Computed values

PBEsol ΔSCF on r²SCAN geometries gives Sn on Hf's site next to interstitial Cu in monoclinic HfO2 (P21/c) (charge -1, atom: O with 2 Hf at 1.97 to 2.10 Å and 1 Sn at 2.22 Å, 2.2 Å from the defect) (remark: such values missed their lab check) an O 1s binding energy shift with respect to the corresponding site in the pristine bulk of -0.76 eV and a ΔE$_{B}$(O 1s) relative to the perfect-crystal O site average of -1.00 eV. PBEsol ΔSCF on r²SCAN geometries predicts that an O atom (bonded to 2 Al at 1.72 to 1.88 Å and 1 Y at 2.17 Å; bonded to the added Y; 3.4 Å into the amorphous Al2O3 from the electrode's outer plane) at Y on Al's site (2.4 Å into the amorphous Al2O3 from the electrode's outer plane) in a stack of amorphous Al2O3 between Mo(110) electrodes with 6.2 more O per nm² (remark: atoms' shifts narrowly missed their lab check; one small model of the interface; the stack has a lower, rebuilt form) has a ΔE$_{B}$(O 1s) relative to the same atom in the defect-free system of -0.41 eV, an O 1s initial-state shift referenced to the same atom without the defect of -0.26 eV and a final-state contribution to the O 1s core-level shift relative to the same atom without the defect of -0.15 eV. LAK ΔSCF on r²SCAN geometries predicts that an O atom (neighbours In at 2.15 Å (which has 5 O), In at 2.23 Å (5 O), In at 2.29 Å (6 O), In at 2.33 Å (5 O)) in amorphous phase of In-Ga-Zn-O with 10:1:1 cation stoichiometry (melt-quench model no. 6, without defects) (remark: not checked against measurements; a learned potential made the glass) has an O 1s binding energy relative to the average for oxygen in the defect-free film of 0.14 eV. PBEsol ΔSCF on HSE06 geometries gives an O atom (bonded to 1 Si at 1.59 Å and 1 Hf at 2.08 Å with an angle of 131°; 2.5 Å from the defect's centre; 0.5 Å into the amorphous SiO2 from the interface) at interstitial H (charge -1; 0.4 Å into the amorphous SiO2 from the interface) in a stack of a-HfO$_{2}$-coated a-SiO$_{2}$ (remark: atoms' shifts narrowly missed their lab check; one small model of the interface; includes a wider rearrangement of the stack; includes this model's interface dipole) an E$_{B}$ − ⟨E$_{B}$⟩ for O 1s (average taken inside the amorphous HfO$_{2}$ without the defect) of -0.04 eV, a ΔE$_{init}$(O 1s) relative to the mean binding energy inside defect-free a-HfO$_{2}$ of -0.79 eV and an O 1s CLS, screening part (ref. mean line inside defect-free a-HfO$_{2}$) of 0.75 eV. HSE06 ΔSCF on r²SCAN+rVV10 geometries predicts that a surface O atom (bonded to O and 3 La; 1.5 Å below the adsorbate-free surface's top heavy atom) beside reacted XeF2 (split into Xe (on La) and 2 × F (on La)) on bare hexagonal La2O3(0001) (coverage 0.83 per nm²) (remark: its lab check passed, but had no case like this; the substrate's O line converged slowly; other products may be lower; a little less sure, as it converged slowly) has an oxygen 1s core-electron binding energy shift (ΔCEBE) from the same level in the substrate of 3.08 eV. PBEsol ΔSCF on HSE06 geometries predicts that an O atom (bonded to 3 Al at 1.78 to 1.89 Å; 3.0 Å from the defect's centre; 3.1 Å into the amorphous Al2O3 from the interface) at an O vacancy with added 2 H (charge 0; 1.3 Å into the amorphous Al2O3 from the interface) in a stack of a-Al$_{2}$O$_{3}$-coated a-SiO$_{2}$ (remark: atoms' shifts narrowly missed their lab check; one small model of the interface) has a ΔE$_{B}$(O 1s) relative to the same atom in the defect-free system of 0.01 eV, an O 1s initial-state shift referenced to the same atom without the defect of 0.14 eV and a final-state contribution to the O 1s core-level shift relative to the same atom without the defect of -0.13 eV. r²SCAN ΔSCF on HSE06 geometries gives an O atom (bonded to 2 Si at 1.62 to 1.65 Å with an angle of 140°; 4.4 Å from the defect's centre; 0.6 Å into the amorphous SiO2 from the Si/SiO2 interface at the channel's lower face) at interstitial H (charge -1; 0.6 Å into the amorphous SiO2 from the SiO2/HfO2 interface nearest the channel's lower face) in a stack of HfO$_{2}$/SiO$_{2}$/Si(110) (remark: atoms' shifts narrowly missed their lab check; one small model of the interface) a ΔE$_{B}$(O 1s) relative to the same atom in the defect-free system of -0.16 eV. HSE06 ΔSCF gives an O atom (bonded to 1 H at 0.97 Å, 1 Si at 1.70 Å and 1 In at 2.23 Å; bonded to the added H; 0.6 Å into the amorphous SiO2 from the interface) at N on O's site with added H (charge +6; 0.2 Å into the amorphous InGaZnO4 from the interface) in a stack of atomistic model 2 of the all-amorphous SiO$_{2}$-on-InGaZnO$_{4}$ stack (remark: atoms' shifts narrowly missed their lab check; one small model of the interface; includes a wider rearrangement of the stack; an unsure alignment; includes this model's interface dipole) an E$_{B}$ − ⟨E$_{B}$⟩ for O 1s (average taken inside the amorphous InGaZnO$_{4}$ without the defect) of 4.31 eV. r²SCAN ΔSCF gives an O atom (of a hydroxyl; neighbours Ga at 1.87 Å (which has 5 O), Ga at 1.94 Å (5 O); H at 0.994 Å; 0.99 Å from the defect) at interstitial H (charge +1; as a hydroxyl; nearest metals Ga at 2.4 Å, Ga at 2.4 Å, Ga at 2.6 Å, Zn at 2.7 Å and Zn at 3.1 Å) in amorphous gallium zinc oxide with an atomic Ga:Zn ratio of 5:1 (remark: a learned potential made the glass; without the cell's charged background, about 0.2 eV higher per unit of positive charge) an O 1s binding energy relative to the average for oxygen in the defect-free film of 1.10 eV. r²SCAN ΔSCF on HSE06+D3(BJ) geometries gives an O atom (bonded to 1 H at 1.38 Å and 1 Si at 1.55 Å with an angle of 134°; 0.0 Å from the defect's centre; 1.5 Å into the amorphous SiO2 from the interface) at an O dangling bond (backed by one Si) (charge -1; 1.5 Å into the amorphous SiO2 from the interface) in a stack of 1L MoS$_{2}$ covered by amorphous SiO$_{2}$ (remark: atoms' shifts narrowly missed their lab check; one small model of the interface) a ΔE$_{B}$(O 1s) relative to the same atom in the defect-free system of -4.68 eV. r²SCAN ΔSCF on HSE06 geometries predicts that an O atom (bonded to 3 Zr at 1.98 to 2.24 Å; 0.8 Å from the defect's centre; 1.5 Å into the amorphous ZrO2 from the interface) at an O vacancy (charge +2; 1.9 Å into the amorphous ZrO2 from the interface) in a stack of a-ZrO$_{2}$-coated a-Al$_{2}$O$_{3}$ (remark: atoms' shifts narrowly missed their lab check; one small model of the interface; includes a wider rearrangement of the stack; atoms move off their sites; the defect has rebonded away from its first site) has an E$_{B}$ − ⟨E$_{B}$⟩ for O 1s (average taken inside the amorphous ZrO$_{2}$ without the defect) of 0.75 eV. PBEsol ΔSCF on HSE06 geometries gives an O atom (bonded to 2 Si at 1.63 to 1.64 Å with an angle of 129°; 2.7 Å from the defect's centre; 0.5 Å into the amorphous SiO2 from the interface) at N on C's site with added H (charge 0; 2.1 Å into the 4H-SiC from the interface) in a stack of SiO$_{2}$-covered 4H-SiC(11-20) (remark: atoms' shifts narrowly missed their lab check; one small model of the interface) a ΔE$_{B}$(O 1s) relative to the same atom in the defect-free system of 0.22 eV, an O 1s initial-state shift referenced to the same atom without the defect of 0.03 eV and a final-state contribution to the O 1s core-level shift relative to the same atom without the defect of 0.19 eV. r²SCAN ΔSCF on HSE06 geometries gives an O atom (bonded to 2 Si at 1.61 to 1.62 Å with an angle of 141°; 2.0 Å from the defect's centre; 1.8 Å into the amorphous SiO2 from the interface) at a Si dangling bond (backed by two O and one Si) with added F (charge 0; 1.7 Å into the amorphous SiO2 from the interface) in a stack of SiO$_{2}$/Si(110) interface (remark: atoms' shifts narrowly missed their lab check; one small model of the interface) an E$_{B}$ − ⟨E$_{B}$⟩ for O 1s (average taken inside the amorphous SiO$_{2}$ without the defect) of -0.43 eV. LAK ΔSCF on r²SCAN geometries predicts that an O atom (neighbours Ga at 1.83 Å (which has 4 O), In at 2.14 Å (7 O), In at 2.33 Å (5 O); H at 2.24 Å; 2.24 Å from the defect) at an O vacancy holding one H (charge -1; as H on metal; the missing O was bonded to 2 In and 1 Ga; nearest metals Ga at 1.6 Å, In at 1.9 Å, In at 2.4 Å, In at 3.1 Å and Ga at 3.1 Å) in amorphous indium gallium oxide with an atomic In:Ga ratio of 2:1 (remark: not checked against measurements; a learned potential made the glass; metals trap two of the electrons, and in HSE06 such forms are almost never as stable as charge +1; without the cell's charged background, about 0.2 eV higher per unit of positive charge) has an O 1s binding energy relative to the average for oxygen in the defect-free film of -0.19 eV. HSE06 ΔSCF on r²SCAN geometries gives an O atom (neighbours Ga at 1.87 Å (which has 4 O), Zn at 1.89 Å (3 O), Zn at 1.99 Å (4 O), Zn at 2.37 Å (4 O); 2.66 Å from the defect) at an O vacancy (charge +2; the missing O was bonded to 1 Ga and 2 Zn; nearest metals Zn at 2.2 Å, Zn at 2.3 Å, Ga at 2.7 Å, Ga at 3.1 Å and Zn at 3.3 Å) in amorphous gallium zinc oxide with an atomic Ga:Zn ratio of 1:5 (remark: not checked against measurements; a learned potential made the glass; includes a lasting rearrangement of the glass; without the cell's charged background, about 0.2 eV higher per unit of positive charge) an O 1s binding energy relative to the average for oxygen in the defect-free film of 0.61 eV. r²SCAN ΔSCF predicts that N on O's site next to Ta on Hf's site in HfZrO4 (Pc) (polar orthorhombic phase, Hf and Zr in alternate (001) planes, charge -2, on the O site with 2 Hf at 2.13 to 2.25 Å and 2 Zr at 2.13 to 2.26 Å, atom: O with 1 Hf at 2.04 Å, 1 Ta at 2.12 Å, 2 Zr at 2.16 to 2.62 Å, 2 O at 2.49 to 2.56 Å and 1 N at 2.63 Å, 2.1 Å from the defect) (remark: such values missed their lab check) has an O 1s binding energy shift with respect to the corresponding site in the pristine bulk of -0.19 eV, a ΔE$_{B}$(O 1s) relative to the perfect-crystal O site average of -0.41 eV, an O 1s BE shift due to initial-state effects, relative to the same lattice site in the pristine bulk of 0.00 eV and a final-state relaxation contribution to the O 1s BE shift from the perfect-lattice value at the same site of -0.19 eV.